Computed values

Compound & Space group & Case & Method & E$_{vac}$ − E$_{F}$ [eV] \\
\hline
Y3Cu2Al9 & Immm & (123) surface & r2SCAN meta-GGA & 4.13 \\
NiAs-type PtSn & P63/mmc & (11-20) surface & r2SCAN meta-GGA & 4.64 \\